Within r²SCAN, YCu2Al (Fm-3m) is found to have a formation energy of -0.36 eV atom⁻¹. Within r²SCAN, Ta3Cu (P4/mmm) is found to have a formation energy of 0.09 eV atom⁻¹. TbMgPd (P-62m) was studied in r²SCAN, where its formation energy equals -0.70 eV atom⁻¹. PbMg(CO3)2 (R-3) was studied in r2SCAN+rVV10, where its formation energy equals -1.90 eV atom⁻¹. Within r²SCAN, TmMn6Si6 (P6/mmm) is found to have a formation energy of -0.42 eV atom⁻¹. Within r²SCAN, MnCoSi4 (I4/m) is found to have a formation energy of -0.13 eV atom⁻¹. Within r²SCAN, Ac4GaSi3 (Pmm2) is found to have a formation energy of -0.64 eV atom⁻¹. Mg2Au (I4/mcm) was studied in r²SCAN, where its formation energy equals -0.45 eV atom⁻¹. Measurements on Bi2O3 (P21/c) find a formation enthalpy of -138 kcal/mol, or -1.2 eV/atom (298 K). alpha-Bi2O3 (P21/c) was studied in HSEsol, where its formation energy equals -1.17 eV atom⁻¹. When BaSeO4 (Pnma) is measured, the formation enthalpy is -1146.4 kJ/mol (single crystal, 298.15 K). barite-type barium selenate was studied in r2SCAN+rVV10, where its formation energy equals -1.93 eV atom⁻¹. U2Fe3Si (P63/mmc) was studied in GGA-PBEsol, where its formation energy equals -0.41 eV atom⁻¹. Within r²SCAN, FeSiB (Cmcm) is found to have a formation energy of 0.06 eV atom⁻¹. Cd3Te2S (Cmc21) was studied in r2SCAN+rVV10, where its formation energy equals -0.59 eV atom⁻¹. Within vdW-DF3-opt2, LiBa2Pd (P63/mmc) is found to have a formation energy of -0.32 eV atom⁻¹. Within r²SCAN, MnP-type rhodium monoarsenide is found to have a formation energy of -0.52 eV atom⁻¹. Heusler YCu2In (Fm-3m) was studied in r²SCAN, where its formation energy equals -0.36 eV atom⁻¹.